Simulation summary

With PBEsol, we obtain for NbPdSi₂ (space group P2₁/m) (at 6 GPa) an a-axis lattice constant of 4.809 Å, a lattice constant b of 3.424 Å, a lattice constant c of 7.019 Å, a mass density of 7.350 g/cm3 and a mean nearest-neighbour distance of 2.395 Å.
With r2SCAN+D3(BJ), we obtain for W₄S₅Se₃ (space group Cm) (Cm order with 50% unlike pairs) an a-axis lattice constant of 25.95 Å, a lattice constant b of 3.217 Å, a lattice constant c of 5.566 Å, a mass density of 8.274 g/cm3, a mean nearest-neighbour distance of 2.433 Å and a lattice parameter β (conventional cell) of 102.0 degrees.
Calculations on LiBe₂SiGe (space group P4/nmm) (-1.5% biaxial strain in the (001) plane) with PBE yield an a-axis lattice constant of 3.698 Å, a lattice constant c of 10.18 Å, a mass density of 2.999 g/cm3, a mean nearest-neighbour distance of 2.368 Å, a smallest first-neighbour distance of beryllium of 2.197 Å and a distance from Be to its farthest first-shell neighbor of 2.382 Å.
With rev-vdW-DF2, we obtain for Sn₂ZnO₃ (space group Cmme) an a-axis lattice constant of 5.490 Å, a lattice constant b of 16.49 Å, a lattice constant c of 4.788 Å, a mass density of 5.374 g/cm3 and a mean nearest-neighbour distance of 2.129 Å.
With PBE, we obtain for BaNi3Tl6 (space group Cmcm) an a-axis lattice constant of 8.016 Å, a lattice constant b of 26.70 Å and a lattice constant c of 4.526 Å.
Calculations on Ge₂Si₃C₃Sn₂ (space group R3m) (+1.6% biaxial strain in the (0001) plane) with PBE yield an a-axis lattice constant of 3.685 Å, a lattice constant c of 44.98 Å, a mass density of 4.736 g/cm3, a mean nearest-neighbour distance of 2.118 Å, a smallest first-neighbour distance of germanium of 2.334 Å and a distance from Ge to its farthest first-shell neighbor of 2.398 Å.
With PBEsol, we obtain for thallium(I) hexafluorosilicate (space group Fm-3m) (-2% biaxial strain in the (111) plane) an a-axis lattice constant of 8.373 Å, a mass density of 6.242 g/cm3, a mean nearest-neighbour distance of 1.980 Å, a smallest first-neighbour distance of fluorine of 1.704 Å, a distance from F to its farthest first-shell neighbor of 1.704 Å and an out-of-plane strain ε_⊥ for the (111) orientation of 2.610 %. Experiment gives unstrained Tl2SiF6 (Fm-3m) a density of 5.72 g/cm³. Experiment gives unstrained Tl2SiF6 (cubic, Fm-3m) a = 8.568 Å.
With PBE, we obtain for zinc metasilicate (space group C2/m) (-2.4% biaxial strain in the (010) plane) an a-axis lattice constant of 12.02 Å, a lattice constant b of 2.900 Å, a lattice constant c of 5.681 Å, a mass density of 4.928 g/cm3, a mean nearest-neighbour distance of 1.763 Å and a smallest first-neighbour distance of zinc of 1.902 Å. In the lab, unstrained ZnSiO3 (amorphous) shows a density of 3.86 g/cm³ (glass).